Calculated properties

Calculations on C_O in rock salt magnesia (charge +3, spin 1/2, about Cs symmetry, nucleus: Mg with 6 O at 1.99 to 2.15 Å and 1 C at 2.40 Å, 2.4 Å from the atom with the most spin) with r²SCAN on HSE06 geometries (remark: this charge is never the stable one) yield a ²⁵Mg quadrupolar coupling constant CQ of 1.92 MHz and a Voronoi atomic spin population ρ of 0.002 electrons.